LDA predicts that InGaP$_{2}$ (No. 115) has a ΔE$_{f}$ of -0.3 eV atom⁻¹.
r²SCAN gives Ta$_{3}$V$_{3}$Sb$_{2}$ (No. 25) (remark: doubtful: it includes the strain energy of another functional's geometry) a ΔE$_{f}$ of -0.2 eV atom⁻¹.
GGA-PBE predicts that ScGa$_{2}$AlO$_{6}$ (No. 8) has a ΔE$_{f}$ of -2.4 eV atom⁻¹.
GGA-PBE gives TaAlN (No. 129) a ΔE$_{f}$ of -0.6 eV atom⁻¹.